Simulation summary

| Crystal | Space group | Method | V/N [Å³ per atom] |
|---|---|---|---|
| CaPdAg4 | F-43m | PET-OMAD-S (machine-learned potential) | 18.5 |